{"compound": "TiPd2Ag4", "space_group": "C2/m", "system": "+1% [010] uniaxial strain", "method": "OFR2", "DOS near E_F (about ±0.2 eV) [states/eV per atom]": 0.474}
{"compound": "FePt3Zn2", "space_group": "P4/mmm", "method": "PBEsol+SOC", "DOS near E_F (about ±0.2 eV) [states/eV per atom]": 0.656, "highest spin magnetic moment among all atomic sites [μ_B]": 3.097, "magnitude of the largest atomic orbital magnetic moment [μ_B]": 0.053}